DFT results

Within DFT (LDA), GeSnTe₂ (space group #31) (remark: doubtful: it includes the strain energy of another functional's geometry) is found to have an enthalpy of formation of -0.11 eV per atom.